At the transition-state theory on r2SCAN+rVV10 (no better than guessing on published processes) level, the initial uptake of BCl3 with no inhibitor on Si0.5Ge0.5(100)-(2×1), with one Cl on each dimer atom versus amorphous SiO2 with 4.1 OH per nm² (precursor partial pressure 10 Pa) (remark: this method missed its lab check on sticking probabilities; first steps on ideal surfaces, not a film's selectivity; one patch of a glass that a learned potential made; the limits are for a further step that takes 1 s or no time; the slab has a lower form; this approach missed its lab check on selectivity) shows a lower bound on log₁₀ of the uptake rate on Cl-passivated SiGe relative to that on SiO2 (T = 400 °C) of -24.1, a lower bound on log₁₀ of the uptake rate on Cl-passivated SiGe relative to that on SiO2 (T = 500 °C) of -22.8, a lower bound on log₁₀ of the uptake rate on Cl-passivated SiGe relative to that on SiO2 (T = 600 °C) of -21.7, an upper bound on log10 of the uptake rate ratio of Cl-terminated SiGe to SiO2 at 400 °C of -16.5, an upper bound on log10 of the uptake rate ratio of Cl-terminated SiGe to SiO2 at 500 °C of -14.4 and an upper bound on log10 of the uptake rate ratio of Cl-terminated SiGe to SiO2 at 600 °C of -12.7.